{"compound": "LaFAt2", "space_group": "R3m", "method": "PET-MAD-S 1.6+D3(BJ) (machine-learned potential)", "lowest zone-centre optic mode frequency (negative when imaginary) [cm⁻¹]": 46.09}
{"compound": "Ti6Ge2Si", "space_group": "P31m", "system": "As-for-Si substitution, 1 of 6 replaced", "method": "r2SCAN", "cell parameter a [angstrom]": 6.886, "lattice constant c [angstrom]": 3.520, "mean distance between the dopant and its 9 nearest neighbours [angstrom]": 2.590, "ΔV_atom/V_atom [%]": 0.081}
{"compound": "cubic Cu3N", "system": "Ge-for-N substitution, 1 of 8 replaced", "method": "PBEsol", "remark": "doubtful: two programs disagree under PBEsol", "substitution energy E_sub [eV]": 0.93}
{"compound": "Sr2CaTaO6", "space_group": "P21/c", "system": "Ba-for-Ca substitution, 1 of 4 replaced", "method": "PBEsol", "substitution energy E_sub [eV]": 1.36}
{"compound": "MgCdS2", "space_group": "Cm", "system": "(010) surface, 4.1 Å film", "method": "HSE06", "average nearest-neighbour interatomic distance [angstrom]": 2.387, "slab thickness between the outermost nuclei [angstrom]": 2.498, "shortest interatomic distance d_min [angstrom]": 2.359}
{"compound": "Sc2S3", "space_group": "P-3m1", "system": "2D slab, number of layers: 1", "method": "GW (G₀W₀@r²SCAN)", "calculated VBM–CBM gap [eV]": 3.94, "experiment": "bulk Sc2S3 (Fddd): band gap = 2.8 eV"}
{"compound": "AuCu4Si", "space_group": "C2/m", "system": "neutral antisite Cu on the Au sublattice, relative to the pure elements, supercell of 24 atoms", "method": "r²SCAN+SOC", "remark": "doubtful: it includes the strain energy of another functional's geometry", "E_form [eV]": 0.38}
{"compound": "Ti2Pt3Se10", "space_group": "C2/m", "system": "2D slab, thickness of 2 layers", "method": "rVV10", "electron affinity χ [eV]": 5.12}
{"compound": "TlSnBr3", "space_group": "R3c", "system": "In-for-Tl substitution, 1 of 6 replaced", "method": "RS-DDH", "calculated max. energy gap near E_F [eV]": 2.195, "calculated E_LUMO − E_HOMO [eV]": 2.195}
{"compound": "NiCu2Si", "space_group": "I-4m2", "system": "(100) surface, 7.2 Å film", "method": "HSE06", "remark": "doubtful: it includes the strain energy of another functional's geometry", "surface energy [J/m2]": 1.50}
{"compound": "TaIrCo", "space_group": "P63/mmc", "system": "(10-10) surface, 3.7 Å film", "method": "PBEsol", "surface energy [J/m2]": 2.75}
{"compound": "YLuSb2O8", "space_group": "C2", "method": "r2SCAN", "compression modulus [GPa]": 162}
{"compound": "Ca3MgO4", "space_group": "Pmmm", "system": "neutral Mg self-interstitial, relative to the pure elements, supercell of 32 atoms", "method": "PBEsol", "E_form [eV]": 5.19}
{"compound": "ordered ScAs0.5Sb0.5", "space_group": "R-3m", "system": "Sn-for-Sb substitution, 1 of 7 replaced", "method": "r2SCAN", "near-Fermi-level density of states (DOS, window half-width ≈ 0.4 eV) [states/eV per atom]": 0.233}
{"compound": "TiFe2In (110)", "space_group": "P4/mmm", "system": "4.2 Å thin film", "method": "PBEsol", "remark": "doubtful", "WF [eV]": 4.33}
{"compound": "Hf3P", "space_group": "I-4", "system": "Ti-for-Hf substitution (14-fold site), doped with 8.33% titanium", "method": "OFR2", "near-Fermi-level density of states (DOS, window half-width ≈ 0.4 eV) [states/eV per atom]": 0.701}